| Crystal | Space group | System | Method | Remark | Result |
|---|---|---|---|---|---|
| amorphous indium gallium zinc oxide with an atomic ratio of In:Ga:Zn = 10:1:1 | - | O atom (bonded to 2 In and 1 Ga; 1.91 Å from the defect) at interstitial H (charge -1; as a hydroxyl; nearest metals In at 2.4 Å, In at 2.7 Å, In at 2.8 Å, Ga at 2.9 Å and In at 3.4 Å) | LAK on r2SCAN geometries | such values missed their lab check; a learned potential made the glass; the structure isn't a minimum in HSE06; it may ionize in a larger cell; metals trap two of the electrons, and in HSE06 such forms are almost never as stable as charge +1; includes a lasting rearrangement of the glass | ¹⁷O C_Q 4.97 MHz |
| Al(CH3)2Cl* dissociation to Al(CH3)Cl* and CH3* on the Al-terminated Al3Ta(110) surface at a precoverage of 15.1 F nm⁻² | - | lateral cell area: 1.4 nm² | harmonic transition-state theory on rev-vdW-DF2 | this method missed its lab check on clean surfaces' barriers; the surface itself rearranges; the layer rearranges into a lower form than its reference; the layer has a lower arrangement that the search missed; the saddle has no imaginary mode on a rigid slab; counts from the reactant's rearranged layer; the search may have missed a lower arrangement of the layer; may include a further rebuilding of the surface; may be too fast, as any rise to the separated fragments isn't counted | log10(k_1/s⁻¹), forward step, T = 200 °C -9.7; log10(k_1/s⁻¹), forward step, T = 300 °C -6.0; log10(k_1/s⁻¹), forward step, T = 400 °C -3.4 |
| amorphous Al2O3/amorphous InGaZnO4 heterostructure | - | O atom (bonded to 1 H at 0.99 Å and 2 Al at 1.77 to 1.99 Å; bonded to the added H; 4.1 Å into the amorphous Al2O3 from the interface) at an O vacancy with added H (charge +3; 3.4 Å into the amorphous Al2O3 from the interface) in a stack | r2SCAN ΔSCF on HSE06 geometries | atoms' shifts narrowly missed their lab check; one small model of the interface; includes a wider rearrangement of the stack; atoms move off their sites; the passivant doesn't stay bonded at the defect | O 1s binding energy shift with respect to the same atom without the defect 1.73 eV |
| reaction [Ir(H2O)6]³⁺ + C2H3O2⁻ ⇌ [Ir(C2H3O2)(H2O)5]²⁺ + H2O in aqueous solution | - | ligand, in any protonation state: acetate | ωB97M-V/SMD//B3LYP-D4 with 12 explicit outer waters plus a DLPNO-CCSD(T) correction found without them | the same calculation in ωB97M-V/SMD missed its lab check; the method's mean absolute error on like measurements is 2.3 log units | common logarithm of the equilibrium binding constant at 25 °C 7.3 |
| O added to a Si dangling bond backed by two C and one N, near the interface between nitrided SiO2 and the (11-20) face of 4H-SiC | - | d = 0.7 Å into 4H-SiC from interface 2 | HISS | one site in one model; one charge is only metastable; a lower structure may be missing; the passivant also bonds to other atoms; the same calculation in HSE06 missed its lab check | (+1/0) charge transition level above the VBM of 4H-SiC -0.51 eV |
| amorphous indium gallium zinc oxide with an atomic ratio of In:Ga:Zn = 3:2:1 | - | In atom (bonded to 5 O at 2.06 to 2.32 Å) (the lower in coupling of 2 such), quenched, defect-free, sample ID 7 | r2SCAN with semicore states | such values missed their lab check, which had only other elements; a learned potential made the glass | QCC C_Q for In-115 -373 MHz |
| a bilayer of GaSe-type GaInS2 (S-In-Ga-S from the bottom) on SnSe2 in AbC AbbA stacking | - | sites lettered from the bottom, anions in capitals, strained to a common lattice | LDA | not checked against measurements | VB edge position relative to E_vac on the upper side -5.654 eV; vacuum-aligned CBM (top-side vacuum reference) -5.039 eV |
| amorphous indium gallium zinc oxide with an atomic ratio of In:Ga:Zn = 1:1:4 | - | O atom (bonded to 1 In, 1 Ga and 1 Zn; 3.93 Å from the defect) at interstitial H (charge +1; as a hydroxyl; nearest metals Zn at 2.3 Å, Ga at 2.6 Å, Ga at 2.7 Å, In at 2.9 Å and Zn at 2.9 Å) | LAK on r2SCAN geometries | such values missed their lab check; a learned potential made the glass | ¹⁷O C_Q 4.60 MHz |
| (-111) facet of monoclinic ZrO2, bare before replacement of O by 2 Cl at 3.0 nm⁻² | - | recoil ejection of Zr from the surface, kick along the outward normal to the Zr atom, which has 4 Zr-O and 2 Zr-Cl bonds to the surface and lies 2.35 Å below the highest atom, 1.33 nm² cell at 0 K, one trajectory after a recoil of 20.5 eV, the departing fragment being the kicked atoms with any ligands that hung on them, less any that have broken away | r2SCAN molecular dynamics | may be off, as the trajectory didn't conserve energy well | restoring (binding) force on the ejecting fragment at 112.32 fs -0.15 eV/Å; restoring (binding) force on the ejecting fragment at 172.08 fs 4.91 eV/Å; restoring (binding) force on the ejecting fragment at 208.84 fs 3.10 eV/Å; restoring (binding) force on the ejecting fragment at 244.15 fs 1.28 eV/Å; restoring (binding) force on the ejecting fragment at 285.1 fs 1.98 eV/Å |
| non-crystalline In-Ga oxide of metal composition In:Ga = 1:1 | - | Ga atom (with a share of the trapped electrons; neighbours O at 1.90, 1.90 and 1.97 Å; nearest metal In at 2.71 Å; 1.44 Å from the defect) at an O vacancy with one H 2.1 Å away (charge -1; as H on metal; the missing O was bonded to 1 In and 2 Ga; the metals nearest to the vacant site are Ga at 1.4 Å, In at 1.7 Å, Ga at 2.5 Å, Ga at 3.4 Å and Ga at 3.4 Å) | HSE06 on r2SCAN geometries | such values missed their lab check; a learned potential made the glass; the structure isn't a minimum in HSE06; metals trap two of the electrons, and in HSE06 such forms are almost never as stable as charge +1 | gallium-71 quadrupolar coupling C_Q -20.5 MHz; η_Q 0.60 |
| reaction Ru(chd)* + O* → Ru* + cyclo[CH(O)CH2CH2CHCHCH]* on Ru(10-11) | - | chd: 1,3-cyclohexadiene | harmonic transition-state theory on optB88-vdW//rev-vdW-DF2 | the same calculation in rev-vdW-DF2 missed its lab check on barriers; an adsorbate's ring lies on the surface, and has nearly left its metal; the saddle is only one stage's, and another may be higher; DFT didn't follow the whole path | log10 of the site-normalized forward rate constant in s⁻¹ at unit coverages, 200 °C -8.7; log10 of the site-normalized forward rate constant in s⁻¹ at unit coverages, 300 °C -5.1; log10 of the site-normalized forward rate constant in s⁻¹ at unit coverages, 400 °C -2.5 |
| bixbyite (Ia-3) Y2O3 with a hydroxylated (111) face carrying bridging OH at an areal density of 3.1 nm⁻² | - | Cl atom (in Cl3Hf; bonded to Hf; accepting an H bond from O) of reacted HfCl4 (split into Cl3Hf (on O and Y) and Cl (on Y)), θ = 0.52 nm⁻² | HSE06 ΔSCF on r2SCAN+rVV10 geometries | not checked against measurements; other products may be lower | E_B(Cl 2p3/2) − E_B(Cl 2p3/2, Cl bonded to Hf in HfCl4 gas) -3.95 eV |
| oxygen-doped AlAs (F-43m) with a dopant concentration of 6.8×10²⁰ atoms/cm³ (3.12% of the arsenic replaced) | - | ordered doping, neutral 3m-symmetry centers, lattice parameters constrained to undoped r2SCAN values, excluding spin-orbit coupling | TASK on r2SCAN geometries | not checked against measurements | atom-projected weight of O at the conduction band edge E_C 0.7 %; CBM exchange splitting ΔE_ex (minority − majority) 0.068 eV |
| Al1 N2 Ti1 | I41/amd | V_Al–B complex, B with 3 N neighbours, one Ti atom relocated onto the Al sublattice, energy includes vacancy creation, B sourced from B2H6 with H2 evolved, removed Al to its pure element | RPBE on rescaled r2SCAN geometries | not checked against measurements | energy of solution ΔE_sol (ZPE not included) 2.33 eV; energy of solution corrected for zero-point vibrations using r2SCAN frequencies 2.04 eV |
| clean (100) surface of germanium with p(2×2) ordering of buckled dimers | - | Cl atom (bonded to Ti; one of 3 alike) of intact adsorbed TiCl4, θ = 0.78 nm⁻² | PBEsol ΔSCF on r2SCAN+rVV10 geometries | its lab check passed, but had no case like this | BE(Cl 2p3/2) relative to E_vac of the surface prior to adsorption (single-line experimental calibration) 203.09 eV |
| Hf1 O4 Zr1 | Pc | (Sr_Hf + Sr_Hf) complex, polar orthorhombic phase, Hf and Zr in alternate (001) planes, charge -1, spin 1/2, about C1 symmetry, nucleus: O with 1 O at 2.06 Å, 2 Hf at 2.16 to 2.28 Å and 2 Zr at 2.16 to 2.38 Å, 2.06 Å from the atom with the most spin | HSE | this charge is never the stable one | ¹⁷O Fermi contact term -79.1 MHz; uniaxial hyperfine constant b of the oxygen-17 nucleus (A∥ = a + 2b) -60.7 MHz; C_Q(¹⁷O) -5.70 MHz; quadrupolar asymmetry parameter η_Q 0.23; site spin magnetisation (Voronoi-cell integration) 0.368 electrons; local s-channel spin population (PAW-sphere projection) 0.012 electrons |
| Ir1 Si1 | Pnma | Cu_Ir, chemical-potential range limited by precipitation of the pure elements or by vacancies forming spontaneously, without other compounds as competing phases | PBEsol on r2SCAN geometries | not checked against measurements | dissolution energy of Cu from bulk Cu (Ir-rich) 0.76 eV; dissolution energy of Cu from bulk Cu (Si-rich) -0.70 eV |
| clean W(110) | - | band of the umbrella of CH3 bonded to N (mixed with the antisymmetric deformation of CH3 bonded to Si and W; 2 modes per cell) at the reacting site after the step SiMe3(NMe2) → SiMe3* + NMe2*, A_cell = 1.1 nm² | GGA-PBEsol | not checked against measurements; the product may have lower forms | absolute IR intensity A per cell (E-field perpendicular to the surface) 1.9 km/mol |
| second transition state in the aqueous cleavage of the Si-H bond of Si(OH)-H on an edge of a ten-atom cage cut from silicon and capped with H, as on a (100) face (a cluster model of silicon) by NH2O⁻ | - | 3 further explicit waters, etchant at 1 mol/L, associative path; at this point: Si-H breaks and 2 H transfers | ωB97M-V/SMD//B3LYP-D4 | - | bond order (Wiberg) of the Si–H linkage to the departing fragment 0.21; IAO charge on the central Si atom 1.03 e; IAO atomic charge on the departing H atom -0.32 e |
| alpha-Al2O3 | - | Mn_Al, charge +1, spin 3/2, about C3 symmetry, nucleus: O with 3 Al at 1.88 to 2.02 Å and 1 Mn at 1.92 Å, 1.92 Å from the atom with the most spin, mean of 3 alike | HSE | the sign means little, as η is near 1 | C_Q(¹⁷O) -3.44 MHz; quadrupolar asymmetry parameter η_Q 0.92 |
| PH3* dissociation to PH2* + H* on the RuAl(110) surface exposing both Al and Ru | - | - | harmonic transition-state theory on optB88-vdW//rev-vdW-DF2 | the same calculation in rev-vdW-DF2 missed its lab check on barriers; the saddle is mainly another motion than the bond's breaking | log10(k_1/s⁻¹), forward step, T = 200 °C 11.0; log10(k_1/s⁻¹), forward step, T = 300 °C 11.1; log10(k_1/s⁻¹), forward step, T = 400 °C 11.2; log10 of the reverse reaction rate per site in s⁻¹ at unit coverages and 300 °C 3.9; log10 of the reaction probability per gas-surface collision at 300 °C 0.0 |
| W atom inserted into amorphous TiO2 | - | midgap Fermi level | r2SCAN+rVV10 on r2SCAN geometries | not checked against measurements; a learned potential made the glass | charge state with the lowest formation energy 6 e |
| α-cristobalite SiO2(101) slab with 4.9 single Si–OH groups per square nanometer of surface | - | reaction Si-O-H* + Ti(OMe)4 → Si-O-Ti(OMe)3* + MeOH (next cycle's ligand exchange; following O-H* + SiCl4 → O-SiCl3* + HCl and then O-SiCl3* + H2O → O-SiCl2(OH)* + HCl and then O-SiCl2(OH)* + H2O → O-SiCl(OH)2* + HCl and then O-SiCl(OH)2* + H2O → O-Si(OH)3* + HCl; the grafted Si is bonded to one O of the surface), lateral cell size 1.63 nm² | HSE06-D3(BJ)//r2SCAN+rVV10 with a ωB97M-V cluster correction | r2SCAN+rVV10 missed its lab check on barriers | reaction barrier with respect to the adsorbed initial state 0.28 eV; transition state energy E_TS referenced to the non-interacting reactants -0.92 eV; reverse barrier from the adsorbed products 0.53 eV; effective activation barrier E_eff (maximum height of any state above any preceding state, desorption included) 0.75 eV |
| reaction Ir(MeCp)(cod)* + O* → Ir(cyclo[CCH2CH2CHCHCH2CH2CH])(MeCp)* + OH* on Ir(111) | - | cod: 1,5-cyclooctadiene | harmonic transition-state theory on rev-vdW-DF2 | this method missed its lab check on barriers; an adsorbate's ring lies on the surface, and has nearly left its metal; a lower path, on which other bonds change too, may exist | log10 of the reverse reaction rate per site in s⁻¹ at unit coverages and 300 °C -14.7 |